Calculated properties

Formula; Symmetry; Case; Functional; Result
Sc3SiSe2; C2/c; -; PBEsol; density of states within about 0.4 eV of the Fermi level 0.335 states/eV per atom
Ru3WNb2Ti2; I4mm; -; HSE12s; density of states within about 0.4 eV of the Fermi level 0.333 states/eV per atom
Pt2V2S6TeSe; P1; ferromagnetic configuration; rVV10; "density of states within about 0.4 eV of the Fermi level 0.436 states/eV per atom; spin polarisation near the Fermi level 56.20 %; largest spin moment on one atom 1.079 μB"
AlPdLu; Pnma; -; HSE06; density of states within about 0.4 eV of the Fermi level 0.346 states/eV per atom
GaAl2Zn3Au3Hf3; P-1; -; r2SCAN; density of states within about 0.4 eV of the Fermi level 0.418 states/eV per atom
PdCoO3; R-3; -; r2SCAN; density of states within about 0.4 eV of the Fermi level 0.657 states/eV per atom
Cu2Sr2O5; Pbam; -; r2SCAN; density of states within about 0.4 eV of the Fermi level 0.465 states/eV per atom
Sn4S6SeTe; P3m1; -; r2SCAN+rVV10; density of states within about 0.4 eV of the Fermi level 0.149 states/eV per atom
Cu2Au8Mn; C2/m; biaxial ε∥ = +1.5%, (100) plane; HSE06; "density of states within about 0.4 eV of the Fermi level 0.244 states/eV per atom; spin polarisation near the Fermi level -1.60 %; largest spin moment on one atom 4.489 μB"
BiCu3; R-3m; -; OFR2; density of states within about 0.4 eV of the Fermi level 0.337 states/eV per atom
Mn5Ba5O13; P4/m; -; r2SCAN; "density of states within about 0.4 eV of the Fermi level 0.103 states/eV per atom; spin polarisation near the Fermi level 99.20 %; largest spin moment on one atom 3.352 μB"
Pt4CoCuAl6; I4/mmm; -; PBEsol; density of states within about 0.4 eV of the Fermi level 0.358 states/eV per atom
Au2Ca5; C2/c; under uniaxial strain of -3.6% in the [010] direction, other dimensions fixed; WC; density of states within about 0.4 eV of the Fermi level 0.817 states/eV per atom
Ga12Hf; Fm-3m; -; r2SCAN; density of states within about 0.4 eV of the Fermi level 0.375 states/eV per atom
In2Ge2Te7; Fd-3m; -; r2SCAN; density of states within about 0.4 eV of the Fermi level 0.788 states/eV per atom
Sn3CuAgAu7; Imm2; under uniaxial strain of +1.2% in the [010] direction; r2SCAN; "density of states within about 0.4 eV of the Fermi level 0.300 states/eV per atom; energy relative to the unstrained cell 0.345 meV/atom; uniaxial stress, positive in tension 0.481 GPa"
TaMoTiC3; C2; -; TPSS; density of states within about 0.4 eV of the Fermi level 0.394 states/eV per atom
In3Al3P2N3Sb; Pmm2; -; LDA; density of states within about 0.4 eV of the Fermi level 0.255 states/eV per atom
Bi2In8Ag; C2/m; -; PBEsol; density of states within about 0.4 eV of the Fermi level 0.446 states/eV per atom
Fe6MoTi5; Immm; -; v2-sregTM; "density of states within about 0.4 eV of the Fermi level 0.699 states/eV per atom; spin polarisation near the Fermi level 49.80 %; largest spin moment on one atom 0.809 μB"
AlPd3PtCo3; C2/c; -; PBEsol; "density of states within about 0.4 eV of the Fermi level 1.093 states/eV per atom; spin polarisation near the Fermi level -64.67 %; largest spin moment on one atom 1.742 μB"
Al2CuNiIr2; P4mm; -; mBEEF; density of states within about 0.4 eV of the Fermi level 0.522 states/eV per atom
IrRhMnHf; P-42m; -; SCAN+rVV10; "density of states within about 0.4 eV of the Fermi level 0.335 states/eV per atom; spin polarisation near the Fermi level -4.45 %; largest spin moment on one atom 4.072 μB"
FePdOTe; Pmmn; 90° spiral magnetic order; PBEsol; "density of states within about 0.4 eV of the Fermi level 0.874 states/eV per atom; largest spin moment on one atom 2.841 μB; energy relative to the parallel start 139.3 meV per Fe atom"
CoTaSe5; Cmcm; under uniaxial strain of +2.25% in the [100] direction; r2SCAN+rVV10; "density of states within about 0.4 eV of the Fermi level 0.600 states/eV per atom; energy relative to the unstrained cell 3.641 meV/atom; uniaxial stress, positive in tension 2.538 GPa"
CdO; Fm-3m; -; LDA; density of states within about 0.4 eV of the Fermi level 0.299 states/eV per atom
TiNb2Pb3O9; P-3m1; -; PBEsol; "density of states within about 0.4 eV of the Fermi level 0.313 states/eV per atom; shear modulus (Hill average) 56.57 GPa; Young's modulus (Hill average) 154.2 GPa; elastic constant C11 260.6 GPa; elastic constant C12 144.5 GPa; elastic constant C13 161.8 GPa"
nickel(III) phosphate (NiPO4); I4_1/a; 6 GPa; PBEsol; "density of states within about 0.4 eV of the Fermi level 0.660 states/eV per atom; spin polarisation near the Fermi level -55.55 %; largest spin moment on one atom 1.738 μB"
Sn2Si4C5Ge; Pmm2; at 5 GPa; r2SCAN; density of states within about 0.4 eV of the Fermi level 0.065 states/eV per atom
In2Bi2AgAu3; Pmm2; -; r2SCAN; density of states within about 0.4 eV of the Fermi level 0.364 states/eV per atom
CoPt7; Fm-3m; spins alternating (001) planes; TM; "density of states within about 0.4 eV of the Fermi level 1.135 states/eV per atom; largest spin moment on one atom 2.193 μB"
NiCo5Ge3; P63/mcm; -; r2SCAN; "density of states within about 0.4 eV of the Fermi level 0.781 states/eV per atom; spin polarisation near the Fermi level -13.40 %; largest spin moment on one atom 1.335 μB"